Task: estimate the TM result for Cu at the Ru position in RuRhNi2Al4 (space group P4/mmm, tetragonal) (1 in 4) (remark: doubtful: it includes the strain energy of another functional's geometry).
Answer: substitutional energy 0.94 eV